Simulation summary

| Compound | Space group | Case | Method | Result |
|---|---|---|---|---|
| CaTa4O11 | P6322 | Ge on Ta's site | the study of a defect (r2SCAN, against HSE06's band edges) | defect formation energy E_f (EF at midgap, most favorable chemical potentials) 0.61 eV |
| CdZn4Te4Se | Imm2 | Sb replacing Se (SbSe) | the study of a defect (r2SCAN+rVV10, against HSE06's band edges, with one trapped carrier's self-interaction removed) | defect formation energy E_f (EF at midgap, most favorable chemical potentials) 0.49 eV; defect formation energy at mid-gap on the lowest-energy site under the most favorable growth conditions 0.49 eV |
| ordered GeTe0.5Se0.5 | Pm | Zn in an interstitial position (Zn_i) | the study of a defect (r2SCAN+rVV10, against HSE06's band edges) | defect formation energy E_f (EF at midgap, most favorable chemical potentials) 2.70 eV; interstitial formation energy at mid-gap (elemental reference) 1.53 eV |
| As2Te2Se | R-3m | S in an interstitial position (S_i) | the study of a defect (r2SCAN+rVV10, against HSE06's band edges) | defect formation energy E_f (EF at midgap, most favorable chemical potentials) 1.67 eV; interstitial formation energy at mid-gap (elemental reference) 1.37 eV |
| GaN | - | Zn replacing Ga (ZnGa) | the study of a defect (r2SCAN, against HSE06's band edges, with one trapped carrier's self-interaction removed) | defect formation energy E_f (EF at midgap, most favorable chemical potentials) 1.54 eV |
| Ge | - | Cu in an interstitial position (Cu_i) | the study of a defect (r2SCAN, against HSE06's band edges) | defect formation energy E_f (EF at midgap, most favorable chemical potentials) 2.01 eV; interstitial formation energy at mid-gap (elemental reference) 2.01 eV |
| Sr2Al6O11 | Pnnm | Zn in an interstitial position (Zn_i) | the study of a defect (r2SCAN, against HSE06's band edges) | defect formation energy E_f (EF at midgap, most favorable chemical potentials) 1.93 eV; interstitial formation energy at mid-gap (elemental reference) 1.93 eV |
| NaB3 | P4/mbm | Sn replacing B (SnB) | the study of a defect (r2SCAN, against HSE06's band edges) | defect formation energy E_f (EF at midgap, most favorable chemical potentials) 5.11 eV; defect formation energy at mid-gap on the lowest-energy site under the most favorable growth conditions 5.11 eV |
| triclinic WO3 | - | Cl in an interstitial position (Cl_i) | the study of a defect (r2SCAN, against HSE06's band edges) | defect formation energy E_f (EF at midgap, most favorable chemical potentials) 2.71 eV; interstitial formation energy at mid-gap (elemental reference) 1.51 eV |
| Bi14MoO24 | P1 | S in an interstitial position (S_i) | the study of a defect (r2SCAN, against HSE06's band edges) | defect formation energy E_f (EF at midgap, most favorable chemical potentials) 1.98 eV; interstitial formation energy at mid-gap (elemental reference) 1.05 eV |
| HfO2 | Pca21 | interstitial O (O_i) | the study of a defect (r2SCAN, against HSE06's band edges) | defect formation energy E_f (EF at midgap, most favorable chemical potentials) 1.15 eV; interstitial formation energy at mid-gap (elemental reference) 0.05 eV |
| ZnAlPSe | R3m | Cu on Al's site | the study of a defect (r2SCAN, against HSE06's band edges, with one trapped carrier's self-interaction removed) | defect formation energy E_f (EF at midgap, most favorable chemical potentials) 1.36 eV |
| ordered Sn0.75Ge0.25O2 | Immm | Ni replacing Ge (NiGe) | the study of a defect (r2SCAN, against HSE06's band edges) | defect formation energy E_f (EF at midgap, most favorable chemical potentials) 1.90 eV; defect formation energy at mid-gap on the lowest-energy site under the most favorable growth conditions 1.90 eV |
| pyrite-type GeN2 | Pa-3 | Li on Ge's site | the study of a defect (r2SCAN, against HSE06's band edges, with one trapped carrier's self-interaction removed) | defect formation energy E_f (EF at midgap, most favorable chemical potentials) 0.81 eV |
| ScSb3Te6 | R-3m | Hg on Sb's site | the study of a defect (r2SCAN+rVV10, against HSE06's band edges) | defect formation energy E_f (EF at midgap, most favorable chemical potentials) 0.05 eV |
| MgZn2S3 | Cmc21 | interstitial Na | the study of a defect (r2SCAN, against HSE06's band edges, with one trapped carrier's self-interaction removed) | defect formation energy E_f (EF at midgap, most favorable chemical potentials) 0.75 eV; interstitial formation energy at mid-gap (elemental reference) -0.27 eV |